Calculated properties

Compound & System & Method & Remark & Result \\
\hline
clean Si(001)-(2×1) with one Sn atom in the nearest equivalent top-layer site not bonded to the reaction site & reaction SiH3CH3(g) → SiH2CH3* + H* (dissociative adsorption) at the two atoms of one dimer (bare Si and bare Si), 2.36 nm² slab cell & rev-vdW-DF2//r2SCAN+rVV10 & not checked against measurements & energy of adsorption before reaction, with negative values for bound states -0.58 eV; overall reaction energy, from the separated reactants to the product -2.07 eV \\
α-cristobalite SiO$_{2}$ cut along the (101) plane and hydroxylated to 4.9 Q³ Si–OH groups per nm² & etch step (*O)2HfF2 + HF(g) → (*O)HfF3 + *OH (HF breaking the Hf-O back bond; once the site has reacted with 1 HF; Hf in place of the reacting Si atom; the site also has a dative bond to *OH), periodic slab with a lateral area of 1.63 nm² & HSE06-D3(BJ)//r2SCAN+rVV10 & not checked against measurements & energy change on adsorption of the intact reactant (negative if bound) -0.58 eV; energy of the product state with respect to the non-interacting reactants -0.44 eV \\
amorphous HfO$_{2}$ surface with an F coverage of 6.7 nm⁻² & ligand transfer F* + AlCl2(CH3) → Cl* + AlFCl(CH3), which hands Cl to a top Hf atom (originally bonded to 5 F and 1 O), lateral cell area of 1.19 nm² & HSE06-D3(BJ)//r2SCAN+rVV10 & not checked against measurements; one patch of a glass that a learned potential made; the surface is metastable, as it has a lower form & energy of adsorption before the reaction step (negative if bound) -2.30 eV; energy change of reaction, separated reactants to products after desorption -0.03 eV; energy of the adsorbed product state with respect to the separated reactants -2.11 eV; E$_{des}$ of the gaseous product 2.08 eV \\
Si(100)-(2×1), with one F on each dimer atom & etch step (*O)2(*SiF)SiF + HF(g) → (*O)(*SiF)SiF2 + *OH (HF breaking the Si-O back bond; O inserted in two of its back bonds), 1.18 nm² cell & HSE06-D3(BJ)//r2SCAN+rVV10 & not checked against measurements & energy change on adsorption of the intact reactant (negative if bound) -0.26 eV; energy of the product state with respect to the non-interacting reactants -0.41 eV \\
dimerized Si$_{0.5}$Ge$_{0.5}$(100)-(2×1) with all dimer atoms singly capped by hydrogen & etch step (*GeH)(*Si)2SiH + HF(g) → (*GeH)(*Si)SiHF + *SiH (HF breaking the Si-Si back bond), initial d(Si–H) = 1.49 Å, d(Si–Si) = 2.35 and 2.36 Å, d(Si–Ge) = 2.46 Å at the reacting Si, 2.36 Å bond cleaved, 1.22 nm² supercell & RPBE//r2SCAN+rVV10 & not checked against measurements; one random arrangement of the alloy & energy change on adsorption of the intact reactant (negative if bound) 0.02 eV; energy of the product state with respect to the non-interacting reactants -0.21 eV \\
biaxially strained (−3.0%) clean Ge(001)-(2×1) & reaction Si2H6(g) → Si2H5* + H* (dissociative adsorption) at the two atoms of one dimer (bare Ge and bare Ge), 2.41 nm² slab cell & HSE06-D3(BJ)//r2SCAN+rVV10 & not checked against measurements & energy of adsorption before reaction, with negative values for bound states -0.76 eV; overall reaction energy, from the separated reactants to the product -1.93 eV \\
strained Ge$_{0.875}$Sn$_{0.125}$(001)-(2×1):H, lattice-matched in plane to Ge (−1.9%), with the reaction site excluded from the H coverage & reaction Ge2H6(g) → GeH3* + GeH3* (dissociative adsorption) at the two atoms of one dimer (bare Ge and bare Ge), 2.56 nm² slab cell & HSE06-D3(BJ)//r2SCAN+rVV10 & not checked against measurements; one random arrangement of the alloy & energy of adsorption before reaction, with negative values for bound states -0.74 eV; overall reaction energy, from the separated reactants to the product -2.23 eV \\
W(110), with half a layer of O in threefold hollows (2×1) & etch step HF(g) → F (on 1 W) + H (on 1 O) (HF splitting its H-F bond, starting over W and O), lateral cell area of 1.13 nm² & rev-vdW-DF2//r2SCAN+rVV10 & not checked against measurements & energy of adsorption before the reaction step (negative if bound) -0.31 eV; reaction energy ΔE$_{r}$ from the isolated reactants to the product -0.64 eV \\